Computed values

At the r2SCAN + T-matrix and Boltzmann transport level, Er incorporated on the In sublattice in ZnInGaO$_{4}$ (indium gallium zinc oxide) [#160] (ordered supercell, charge state 0, 1E+20 defects/cc, isotropic average) (remark: this method missed its lab check; the real, disordered material conducts heat much less well; probably a little high, from the phonon mesh) shows a reduction of the lattice thermal conductivity at 300 K of 11 % and an added thermal resistivity at 300 K of 4.8 m K/kW. At the HSE06 on r2SCAN geometries level, a Zn atom (bonded to 4 O at 1.91 to 2.08 Å) in amorphous 4:2:3 indium-gallium-zinc oxide (quenched sample no. 5, free of defects) (remark: such values missed their lab check; a learned potential made the glass) shows a quadrupole coupling C_Q of ⁶⁷Zn of -20.1 MHz.